First-principles data

compound & system & method & remark & result \\
\hline
Q³ α-cristobalite SiO$_2$(101) surface (4.9 SiOH nm⁻²) & band of the rock of CH2 bonded to C and Zn (mixed with the rock of CH3 bonded to C; one mode per cell) at the reacting site after the step Hf-O-H* + ZnEt2 → Hf-O-ZnEt* + C2H6 (earlier: HfCl4 binds at O-H and loses Cl as HCl, then H2O replaces the grafted group's Cl with OH, releasing HCl (three times)), 1.6 nm² cell & PBEsol & not checked against measurements; another conformer than in r2SCAN+rVV10; the product may have lower forms & surface-normal component of the infrared intensity per cell 0.5 km/mol \\
β-phase Si$_3$N$_4$ (0001) surface with areal densities of 6.0 NH$_2$/nm² and 6.0 NH/nm² & band of the Si-N stretch of NH2 bonded to Hf and Si (the lower in wavenumber of 2 such; one mode per cell) at the reacting site after the step N-H* + N-HfCl3* → (N)2HfCl2* + HCl (earlier: HfCl4 binds at N-H and loses Cl as HCl), 1.5 nm² cell & rev-vdW-DF2 & not checked against measurements; the product may have lower forms; less sure, as it couples to atoms that were held & surface-normal component of the infrared intensity per cell 5.7 km/mol \\
NH$_2$/H-terminated Si(100)-(2×1) (one of each per dimer, all NH$_2$ on the same side of the dimer row) & band of the bend of SiH bonded to three Si (8 modes per cell), 1.2 nm² cell & rev-vdW-DF2 & not checked against measurements & surface-normal component of the infrared intensity per cell 1.7 km/mol \\
a-InGaZnO$_4$ (6.9 OH/nm²) & band of the Ga-O stretch of OH bonded to Ga and W (mixed with the antisymmetric W-F stretch of F bonded to W; Ga-F stretch of F bonded to Ga and W; one mode per cell) at the reacting site before the step O-H* + O-WF5* → (O)2WF4* + HF (earlier: WF6 binds at O-H and loses F as HF), 1.2 nm² cell & rev-vdW-DF2 & not checked against measurements; one small patch, and a learned potential made the glass & surface-normal component of the infrared intensity per cell 4.0 km/mol \\
pristine Ru(0001) slab & band of the rock of CH2 bonded to C and three Ru (one mode per cell) at the reacting site before the step Et* + H* → C2H6 (earlier: C2H6 dissociates at a bond to H), 1.0 nm² cell & PBEsol & not checked against measurements & surface-normal component of the infrared intensity per cell 0.0 km/mol \\
pristine Ir(111) slab & band of the antisymmetric Mo-F stretch of F bonded to Ir and Mo (one mode per cell) at the reacting site after the step MoF6 → MoF5* + F*, 1.0 nm² cell & r2SCAN+rVV10 & not checked against measurements; the product may have lower forms & surface-normal component of the infrared intensity per cell 0.0 km/mol \\
SH/H-terminated Ge(100)-(2×1) (one of each per dimer, all SH on the same side of the dimer row) & band of the Mo-O stretch of O bonded to Mo (the lower in wavenumber of 2 such; one mode per cell) at the reacting site after the step S-H* + MoO2Cl2 → S-MoO2Cl* + HCl, 1.3 nm² cell & PBEsol & not checked against measurements; the product may have lower forms & surface-normal component of the infrared intensity per cell 15 km/mol \\
hydroxylated monoclinic HfO$_2$(001) (bridging OH density 7.6 nm⁻²) & band of the skeletal bend at Hf bonded to six O (mixed with the Mo-O stretch of O bonded to two Hf and Mo; skeletal bend at Mo bonded to Cl and five O; one mode per cell) at the reacting site before the step O-H* + O-MoO2Cl* → (O)2MoO2* + HCl (earlier: MoO2Cl2 binds at O-H and loses Cl as HCl), 1.1 nm² cell & PBEsol & not checked against measurements; less sure, as it couples to atoms that were held; rough, from few k-points & absolute IR intensity A per cell (E ∥ surface, both directions summed) 560 km/mol \\
Si$_{0.5}$Ge$_{0.5}$(100) with OH at each dimer's Si site and H at its Ge site, arranged on alternate sides of the dimer row & band of the Ge-H stretch of GeH bonded to three Si (one mode per cell) at the reacting site after the step O-H* + HfCl4 → O-HfCl3* + HCl, 1.2 nm² cell & r2SCAN+rVV10 & not checked against measurements; one random arrangement of the alloy; the product may have lower forms & surface-normal component of the infrared intensity per cell 16 km/mol \\
clean GaN(10$\bar{1}$0) & band of the Ga-N stretch of N bonded to three Ga and Hf (mixed with the antisymmetric Hf-N stretch of N bonded to three Ga and Hf; symmetric Ga-N stretch of N bonded to three Ga and Hf; the lower in wavenumber of 2 such; one mode per cell) at the reacting site after the step HfCl4 → HfCl3* + Cl*, 1.0 nm² cell & PBEsol & not checked against measurements; the product may have lower forms & surface-normal component of the infrared intensity per cell 1.2 km/mol \\
pristine Al(111) slab & band of the C-H stretch of CH3 bonded to N (the lower in wavenumber of 2 such; one mode per cell) at the reacting site after the step SiMe3(NMe2) → SiMe3* + NMe2*, 1.1 nm² cell & r2SCAN+rVV10 & not checked against measurements; the product may have lower forms & surface-normal component of the infrared intensity per cell 23 km/mol \\
hydroxylated α-Al2O3(0001), with 15.3 bridging OH per nm² & band of the symmetric C-H stretch of CH2 bonded to C and Zn (one mode per cell) at the reacting site after the step O-SiMe3* + ZnEt2 → O-ZnEt* + SiMe3Et (earlier: SiMe3(NMe2) binds at O-H and loses NMe2 as HNMe2), 1.4 nm² cell & rev-vdW-DF2 & not checked against measurements; the product may have lower forms & surface-normal component of the infrared intensity per cell 4.5 km/mol \\